We ran r2SCAN on LaNiN in P4_2/mmc and found that its modulus of elasticity in shear is 47 GPa and its Young modulus is 126 GPa.
When Na2MgCl4 in Pbam is calculated with r2SCAN+rVV10, the modulus of elasticity in shear is 16 GPa and the Young modulus is 41 GPa.
We ran r2SCAN on ordered Hf0.5Zr0.5O2 in P2_1 and found that its modulus of elasticity in shear is 112 GPa and its Young modulus is 287 GPa.
When Mn6Si2B in P-62m is calculated with r2SCAN, the modulus of elasticity in shear is 103 GPa and the Young modulus is 246 GPa.
When Fe13Ge3 in Pm-3m is calculated with r2SCAN, the modulus of elasticity in shear is 33 GPa and the Young modulus is 91 GPa.
When A15 Nb3Ga in Pm-3n is calculated with PBEsol, the modulus of elasticity in shear is 44 GPa and the Young modulus is 121 GPa.
We ran r2SCAN+rVV10 on Sc2SiSe in I4_1/amd and found that its modulus of elasticity in shear is 55 GPa and its Young modulus is 135 GPa.
We ran r2SCAN on SrCa4(PO4)3F in P6_3 and found that its modulus of elasticity in shear is 49 GPa and its Young modulus is 125 GPa.